According to DFT (PBEsol), a substitutional aluminum impurity at the silicon site (AlSi) (site 1 of 5) in Ge7Si5 (R3) (substitution level 1/10) has a substitutional energy of 0.5 eV. At the rev-vdW-DF2 level, Pb substituting for Bi in demicheleite-(I) (BiSI) (Pnma) (1 in 8) shows a substitutional energy of 0.7 eV. At the AM05 level, a substitutional silver impurity at the titanium site (AgTi) in HfTiSi2 (Pmc21) (substitution level 1/8) (remark: doubtful: it includes the strain energy of another functional's geometry) shows a substitutional energy of 3.2 eV. According to r2SCAN meta-GGA, a substitutional cadmium impurity at the aluminum site (CdAl) in InGa2AlO6 (R3) (substitution level 1/4) has a substitutional energy of 7.6 eV. At the DFT (PBE) level, Mo substituting for Ta in MgTa2O6 (P42/mnm) (1 in 8) shows a substitutional energy of 3.9 eV. At the r2SCAN meta-GGA level, a substitutional selenium impurity at the nitrogen site (SeN) in zinc-blende aluminum nitride (substitution level 1/27) (remark: doubtful: it includes the strain energy of another functional's geometry) shows a substitutional energy of 5.6 eV. According to SCAN, a substitutional arsenic impurity at the phosphorus site (AsP) (site 1 of 2) in Ga2AlN2P (Cm) (substitution level 1/6) (remark: doubtful: it includes the strain energy of another functional's geometry) has a substitutional energy of 0.7 eV. According to PET-OMat-S (machine-learned potential), Sn substituting for B in B2S2Te (I41md) (1 in 12) has a substitutional energy of 1.0 eV. According to rSCAN, a substitutional antimony impurity at the sulfur site (SbS) in SnPtSSe3 (P3m1) (substitution level 1/4) (remark: doubtful: it includes the strain energy of another functional's geometry) has a substitutional energy of 1.6 eV. According to AM05, a substitutional arsenic impurity at the selenium site (AsSe) in Sn4S5Se2Te (Cm) (substitution level 1/4) (remark: doubtful: it includes the strain energy of another functional's geometry) has a substitutional energy of 1.4 eV. At the DFT (PBEsol) level, a substitutional sodium impurity at the calcium site (NaCa) in calcium lanthanum sulfide (I-42d) (substitution level 1/4) shows a substitutional energy of 3.2 eV. At the PET-MAD-S 1.6 (machine-learned potential) level, Cd substituting for Ga in InGaAl2Sb4 (Amm2) (1 in 4) shows a substitutional energy of 0.3 eV. At the DFT (PBEsol) level, a substitutional aluminum impurity at the tin site (AlSn) in wurtzite tin carbide (substitution level 1/18) shows a substitutional energy of -0.5 eV. At the PET-MAD-S 1.6 (machine-learned potential) level, a substitutional silicon impurity at the boron site (SiB) in AlBN2 (P3m1) (doped at 1 in 9, biaxially strained by -1% in the (0001) plane) shows a substitutional energy of -1.0 eV. At the DFT-LDA level, Ti substituting for V in Sc2VN3 (P-3m1) (1 in 4) shows a substitutional energy of -1.4 eV. According to DFT-LDA, a substitutional arsenic impurity at the selenium site (AsSe) (site 1 of 2) in Pb4SSe3 (R-3m) (substitution level 1/12) has a substitutional energy of 1.3 eV. At the MACE-MPA-0+D3(BJ) (machine-learned potential) level, a substitutional palladium impurity at the titanium site (PdTi) in titanium dioxide-II (Pbcn) (substitution level 1/8) shows a substitutional energy of 8.4 eV. At the r2SCAN meta-GGA level, a substitutional phosphorus impurity at the oxygen site (PO) (next to 1 Nb and 1 Ta) in TaNbO5 (P21/m) (substitution level 1/20) (remark: doubtful: it includes the strain energy of another functional's geometry) shows a substitutional energy of 6.5 eV. At the DFT (PBEsol) level, a substitutional phosphorus impurity at the carbon site (PC) (site 6 of 6) in MoSi5C6 (Cm) (substitution level 1/18) shows a substitutional energy of -0.5 eV. According to PET-OMAD-S (machine-learned potential), a substitutional arsenic impurity at the phosphorus site (AsP) in diiridium phosphide (Fm-3m) (substitution level 1/8) has a substitutional energy of 1.6 eV. According to SevenNet-l3i5 (machine-learned potential), a substitutional copper impurity at the lithium site (CuLi) in Li2FeCoP2 (P-4m2) (substitution level 1/8) has a substitutional energy of 0.9 eV. At the DFT (PBEsol) level, a substitutional antimony impurity at the selenium site (SbSe) (site 2 of 4) in WSSe (P3m1) (substitution level 1/12) (remark: doubtful: it includes the strain energy of another functional's geometry) shows a substitutional energy of 2.3 eV. At the TPSS level, a substitutional arsenic impurity at the carbon site (AsC) in Si7C (R3) (substitution level 1/4) (remark: doubtful: it includes the strain energy of another functional's geometry) shows a substitutional energy of -0.7 eV. According to PET-OMAD-S (machine-learned potential), Te substituting for P in Sc2PBr3 (P4/mmm) (1 in 4) has a substitutional energy of -1.0 eV. At the DFT (PBE) level, Zr substituting for Ti (site 1 of 2) in TiSiC2 (P3m1) (1 in 8) shows a substitutional energy of 0.5 eV. At the r2SCAN meta-GGA level, a substitutional bismuth impurity at the niobium site (BiNb) (site 1 of 5) in Ta3Nb5N8 (Pm) (substitution level 1/10) shows a substitutional energy of 6.9 eV. At the PET-OMat-S (machine-learned potential) level, a substitutional lead impurity at the aluminum site (PbAl) in GaAlO3 (R-3) (substitution level 1/8) shows a substitutional energy of 7.7 eV. At the PET-OMat-S (machine-learned potential) level, As substituting for Ge (next to 6 Li) in Li2SrHfGe2 (P-62m) (1 in 12) shows a substitutional energy of -0.9 eV. According to PBE+D3(BJ), a substitutional silicon impurity at the phosphorus site (SiP) in Al2NP (R3m) (substitution level 1/7) has a substitutional energy of 2.1 eV. According to PET-OMat-S (machine-learned potential), a substitutional germanium impurity at the phosphorus site (GeP) in SD-Li2PNO2 (substitution level 1/6) has a substitutional energy of 3.8 eV. According to DFT-LDA, a substitutional lead impurity at the antimony site (PbSb) in a sheet of Bi4Sb2Te9 (substitution level 1/4) (remark: doubtful: it includes the strain energy of another functional's geometry) has a substitutional energy of 0.0 eV. According to DFT (PBEsol), a substitutional antimony impurity at the tellurium site (SbTe) in CsAuTe (Pmma) (doped at 1 in 8, biaxially strained by -2.4% in the (001) plane) has a substitutional energy of 1.4 eV.